DFT results

Pt2Al3 in P-3m1, neutral Pt vacancy, 30-atom cell by PBEsol => average outward displacement of the defect's nearest neighbors -0.018 angstrom, maximum displacement of a host atom from its unrelaxed position 0.091 angstrom
Au4Cu(10-11) surface in R-3m, 7.6 Å film by r²SCAN => N(E) within ~0.2 eV of EF 0.308 states/eV per atom
CuPt-ordered In0.5Ga0.5Sb by PBE => cell parameter a 4.543 angstrom, lattice constant c 22.35 angstrom
WVS4 in P-6m2 by PBEsol => N(E) within ~0.4 eV of EF 0.306 states/eV per atom, spin polarization near the Fermi level -18.01 %, maximum site-projected spin moment 0.589 Bohr magnetons
CoNi2Si6(10-10) surface in P-3m1, 6.5 Å film by LDA => work function φ 4.97 eV
Ga2SeS in P-3m1, sheet, 1 layer by PBE+D3(BJ) (remark: doubtful) => E_vac − E_VBM 6.16 eV
MnFeNi2 in Pmmm by LDA (remark: not the ground state) => magnetic moment 1.15 μB/atom
ordered Sn0.5Ge0.5O2(100) surface in Cmmm, 6.5 Å film by RPBE => E_vac − E_CBM 6.88 eV
BiSbI6, ultrathin sheet by PET-OMat-S (machine-learned potential) => enthalpy of formation -0.57 eV per atom
ScInGa2O6 in R3 by SevenNet-0 (machine-learned potential) => elastic constant C44 54.49 GPa, highest Gamma-point phonon wavenumber of the calculated cell 613.0 cm-1, mixing energy relative to ScIn3O6 and ScGa3O6 in the R3 structure 11.87 meV per atom, polycrystalline Poisson's ratio ν (Hill average) 0.328, isotropic aggregate VP 6.480 km s⁻¹, vt (polycrystal) 3.277 km s⁻¹
Hf2TiC3 in P-3m1 by r²SCAN => N(E) within ~0.2 eV of EF 0.123 states/eV per atom
HfTi2NbN4 in P3m1, neutral missing Hf atom (V_{Hf}), 32-atom cell by PBE => N(E) within ~0.4 eV of EF 0.304 states/eV per atom